Task: estimate the r²SCAN+rVV10 result for the (10-1) surface of K2Mg(CO3)2·4H2O (space group P21/c) (ending in H over H, O2H2, O and KC, from the bulk band edges).
Answer: ionization potential 5.61 eV

Task: estimate the HSE result for strontium zirconium selenide (0 0 1) (space group Pnma) (terminated by Se over Sr, from the bulk band edges).
Answer: ionization potential 5.02 eV

Task: estimate the r²SCAN+rVV10 result for the (101) surface of Ag2InGaTe4 (space group I-4) (ending in Ag over Te, from the bulk band edges).
Answer: ionization potential 5.13 eV

Task: estimate the HSE result for strontium hexaluminate (10-12) (space group P6₃/mmc) (terminated by O (out of AlO) over a half-occupied layer of Al, AlO, O, 3 Al, Al₂O₈, O, 5 O, Sr, Al (out of AlO) and Al₃O₂, from the bulk band edges).
Answer: ionization potential 7.24 eV

Task: estimate the r²SCAN+U result for Sr₂Cr₃O₈ (0 0 1) (space group P-1) (terminated by Sr over 4 O, from the bulk band edges).
Answer: ionization potential 1.97 eV

Q: What does r²SCAN+rVV10 give for pyrite-type magnesium ditelluride (1 1 0) (terminated by MgTe₂ (out of Mg₂Te₂) over Te, from the bulk band edges)?
A: The ionization potential is 5.32 eV.

Q: What does HSE give for the (0 0 1) face of SnVO(PO₄) (space group P-1) (terminated by a half-occupied layer of SnO over O, from the bulk band edges)?
A: The ionization potential is 5.55 eV.

Task: estimate the r²SCAN result for the (011) surface of LaP7 (space group P21/c) (ending in P (out of LaP2) over half a plane of P, 2 P, LaP (out of LaP2) and 2 P, from the bulk band edges).
Answer: ionization potential 5.39 eV

Q: What does r²SCAN give for Zn₂Ge₃O₈ (1 1 1) (space group C2/m) (terminated by O over GeO, from the bulk band edges)?
A: The ionization potential is 7.44 eV.

Task: estimate the r²SCAN result for ScGa₇N₈ (0 0 1) (space group Cm) (terminated by Ga₂N₂ over ScGaN₂, from the bulk band edges).
Answer: ionization potential 6.39 eV

Q: What does r²SCAN give for Cs₂Al₂As₂O₇ (0 1 0) (space group Imm2) (terminated by a half-occupied layer of Cs₂O over AlO, from the bulk band edges)?
A: The ionization potential is 4.51 eV.

Q: What does r²SCAN give for Hg₂GeO₄ (0 1 0) (space group Fddd) (terminated by 2 O over Hg, from the bulk band edges)?
A: The ionization potential is 7.33 eV.